formula	space group	system	functional	remark	result
Br1 Gd1 Te1	Pnma, orthorhombic	-	r2SCAN+rVV10	-	mass density 6.27 g/cc; signed distance to the hull of all other phases (positive above) 37 meV atom⁻¹; E$_{coh}$ 4.58 eV atom⁻¹
RbLaO(CO3)	P-6m2	-	PBEsol	-	shear modulus 33 GPa; E 85 GPa
silver(I) disulfate	C2/c, monoclinic	(001) facet	r2SCAN+rVV10	-	surface energy 0.47 J/m2
La5As4Se	Immm	-	r2SCAN+rVV10	-	formation energy per atom -1.96 eV atom⁻¹
ordered AlAs$_{0.25}$P$_{0.75}$	P6$_{3}$mc, hexagonal	-	r2SCAN+rVV10	-	mass density 2.73 g/cc; signed distance to the hull of all other phases (positive above) 8 meV atom⁻¹; E$_{coh}$ 4.28 eV atom⁻¹
Sc3Mg2Pt3	P63/mcm	-	r2SCAN	-	magnetization M 0.00 μB/atom
BaSrTiGeO6	F-43m	-	r2SCAN	-	formation energy per atom -2.92 eV atom⁻¹
CsK2Mg3F9	Cmcm	-	r2SCAN+rVV10	-	mass density 3.71 g/cc; signed distance to the hull of all other phases (positive above) 22 meV atom⁻¹; E$_{coh}$ 4.65 eV atom⁻¹
As9 Ca11 Cd10 La1 Se9	Cm, monoclinic	(010) facet	r2SCAN+rVV10	-	surface energy 0.84 J/m2
Re3BC	Cmcm	-	r2SCAN	-	average volume per atom 11.1 Å³/atom
S1 Si1 Te1	Pnnn, orthorhombic	-	G0W0 with spin-orbit coupling	-	calculated VBM–CBM gap 2.27 eV
Ni15 O16	I4/mmm, tetragonal	-	r2SCAN+U	-	bulk modulus 199 GPa
Fe1 Ni3 Si8	Pm$\bar{3}$m, cubic	-	r2SCAN	-	shear modulus 83 GPa; E 217 GPa
Be26 Pd1 S27	F$\bar{4}$3m, cubic	(110) facet	r2SCAN	-	surface energy 0.63 J/m2
Bi2Ge2O7	C2/m	-	derived from a search for surface states (r2SCAN)	may differ on a face or cut of like energy	fraction of the bulk semilocal band gap retained at the surface 100 %
Mg2 O8 Sn3	P4$_{3}$32, cubic	-	HSE06	-	magnetization M 0.00 μB/atom